Q: What does AM05 give for Zn2SSe (P3m1) (+4.5% uniaxial strain along [11-20])?
A: The energy difference ΔE with respect to the unstrained lattice is 10.24 meV/atom and the σ (uniaxial, tension positive) is 3.494 GPa.

Q: What does PET-OMat-S (machine-learned potential) give for monoclinic RuV2NbO8 (No. 8) (+2.25% uniaxial strain along [001])?
A: The energy difference ΔE with respect to the unstrained lattice is 3.551 meV/atom and the σ (uniaxial, tension positive) is 3.788 GPa.